* the gas-phase dissociative electron attachment e⁻ + Cu(hfac)2 → Cu(hfac)⁻ + hfac, hfac: hexafluoroacetylacetonato: r2SCAN-D4//ωB97X-D3(BJ) (remark: not checked against measurements) thermochemical reaction threshold ΔE(0 K) 1.92 eV